First-principles data

Compound & Symmetry & Case & Method & Conduction band minimum below the vacuum level [eV] \\
\hline
monoclinic InHBr(001) surface & C2/m, monoclinic & 13.4 Å thin film & r²SCAN & 2.71 \\
monoclinic RuSbAs(010) surface & P2$_1$/c, monoclinic & 6.4 Å thin film & HSE & 4.63 \\